Simulation summary

crystal & symmetry & method & remark & calculated binding energy of the exciton that the optical gap counts [eV] \\
\hline
Be1 Te1 & F-43m, cubic & the Wannier-Mott model (on r²SCAN's masses and permittivity) & by the Wannier-Mott model & 0.05 \\